DFT results

[transition-state theory on ωB97M-V//r²SCAN+rVV10] SiOCH model surface of methylated a-SiO2 (2.8 Si-CH3/nm², 1.4 OH/nm²), reaction O-[C4H12NSi]* + RuCp2 → O-Ru(C5H5)* + [C4H12NSi]C5H5 (RuCp2 = bis(cyclopentadienyl)ruthenium) at a full inhibitor layer of bis(dimethylamino)dimethylsilane (bound by SiMe2(NMe2)2 + H* → SiC4H12N* + C2H7N; 0.7 per nm²), 1.45 nm² cell, gas at 10 Pa (remark: not checked against measurements; a higher saddle may lie on the way; one patch of a glass that a learned potential made; the slab may have a lower form; with estimated vibrations): log10 of the net rate per site in s⁻¹ at 150 °C, for this reaction in the absence of competing ones = -38.2, log10 of the net rate per site in s⁻¹ at 250 °C, for this reaction in the absence of competing ones = -30.5, log10 of the net rate per site in s⁻¹ at 350 °C, for this reaction in the absence of competing ones = -25.6
[transition-state theory on r²SCAN+rVV10] clean W(110), reaction Hf(MeCp)2Me2 → C14H19Hf* + H* (by C-H scission; Hf(MeCp)2Me2 = dimethylbis(methylcyclopentadienyl)hafnium) at a full inhibitor layer of aniline (bound by aniline → C6H6N* + ½ H2; 2.0 per nm²), less one molecule per cell,, 1.48 nm² cell, gas at 10 Pa (remark: not checked against measurements; an unconfirmed saddle; with estimated vibrations): log10 of the net rate per site in s⁻¹ at 150 °C, for this reaction in the absence of competing ones = 4.1, log10 of the net rate per site in s⁻¹ at 250 °C, for this reaction in the absence of competing ones = 4.1, log10 of the net rate per site in s⁻¹ at 350 °C, for this reaction in the absence of competing ones = 4.0
[transition-state theory on optB88-vdW//r²SCAN+rVV10] clean Ru(0001), reaction Ru(tmm)(CO)3 → Ru(tmm)(CO)2* + CO* (Ru(tmm)(CO)3 = tricarbonyl(trimethylenemethane)ruthenium) at a full inhibitor layer of pyridine (bound by pyridine → pyridine*; 2.5 per nm²), 1.57 nm² cell, gas at 10 Pa (remark: not checked against measurements; from a constrained structure, not a true saddle; the inhibitors move aside, over an unknown barrier; the top may be a constrained point on the way into the layer; with estimated vibrations): log10 of the net rate per site in s⁻¹ at 150 °C, for this reaction in the absence of competing ones = -9.7, log10 of the net rate per site in s⁻¹ at 250 °C, for this reaction in the absence of competing ones = -8.2, log10 of the net rate per site in s⁻¹ at 350 °C, for this reaction in the absence of competing ones = -7.6
[transition-state theory on ωB97M-V//r²SCAN+rVV10] amorphous HfO2 with 6.7 OH/nm², reaction InMe3 → InMe2* + Me* (InMe3 = trimethylindium), 1.19 nm² cell, gas at 10 Pa (remark: r2SCAN+rVV10 missed its lab check on sticking probabilities; one patch of a glass that a learned potential made; the product can fall back, so it assumes a further step that takes 1 s; the saddle may be that of another motion; with estimated vibrations): log10 of the net rate per site in s⁻¹ at 150 °C, for this reaction in the absence of competing ones = -3.0, log10 of the net rate per site in s⁻¹ at 250 °C, for this reaction in the absence of competing ones = -5.1, log10 of the net rate per site in s⁻¹ at 350 °C, for this reaction in the absence of competing ones = -6.7, log10 of the net rate per site in s⁻¹ at 450 °C, for this reaction in the absence of competing ones = -7.8
[transition-state theory on HSE06-D3(BJ)//r²SCAN+rVV10] amorphous Si3N4 with 4.3 NH2 and 4.3 NH per nm², carrying the product of N-H* + Mo(NtBu)2(NMe2)2 → N-Mo(NtBu)2(NMe2)* + HNMe2, reaction Mo(NtBu)2(NMe2)* + H2 → MoH(NtBu)2* + HNMe2, 2.33 nm² cell, gas at 10 Pa (remark: not checked against measurements; its edge-sharing tetrahedra may be unusually reactive; one patch of a glass that a learned potential made; the adsorbed and transition states count from slightly different forms of the surface; the reference surface relaxed to a lower form; the slab has a lower form): log10 of the net rate per site in s⁻¹ at 150 °C, for this reaction in the absence of competing ones = -13.4, log10 of the net rate per site in s⁻¹ at 250 °C, for this reaction in the absence of competing ones = -10.4, log10 of the net rate per site in s⁻¹ at 350 °C, for this reaction in the absence of competing ones = -8.4, log10 of the net rate per site in s⁻¹ at 450 °C, for this reaction in the absence of competing ones = -7.0
[transition-state theory on HSE06-D3(BJ)//r²SCAN+rVV10] amorphous Al2O3 with 7.2 OH/nm², reaction MoCl5 → MoCl4* + Cl* at a full inhibitor layer of benzotriazole (bound by benzotriazole + OH* → C6H4N3* + H2O; 3.6 per nm²), less one molecule per cell,, 1.11 nm² cell, gas at 10 Pa (remark: not checked against measurements; a product has no bond to the surface, and might desorb; an unconfirmed saddle; one patch of a glass that a learned potential made; other bonds change too; the product can fall back, so it assumes a further step that takes 1 s; the slab has a lower form; with estimated vibrations): log10 of the net rate per site in s⁻¹ at 250 °C, for this reaction in the absence of competing ones = 3.6, log10 of the net rate per site in s⁻¹ at 400 °C, for this reaction in the absence of competing ones = 1.9, log10 of the net rate per site in s⁻¹ at 550 °C, for this reaction in the absence of competing ones = -0.9
[transition-state theory on r²SCAN+rVV10] amorphous TiO2 with 4.1 OH/nm², reaction O-H* + MoO2(acac)2 → O-MoO2(acac)* + Hacac (MoO2(acac)2 = bis(acetylacetonato)dioxomolybdenum), 1.46 nm² cell, gas at 10 Pa (remark: this method missed its lab check on sticking probabilities; a lower path may exist; a lower, reacted state exists; one patch of a glass that a learned potential made; the saddle may be that of another motion; with estimated vibrations): log10 of the net rate per site in s⁻¹ at 150 °C, for this reaction in the absence of competing ones = 2.5, log10 of the net rate per site in s⁻¹ at 250 °C, for this reaction in the absence of competing ones = 3.8, log10 of the net rate per site in s⁻¹ at 350 °C, for this reaction in the absence of competing ones = 3.0, log10 of the net rate per site in s⁻¹ at 450 °C, for this reaction in the absence of competing ones = 2.1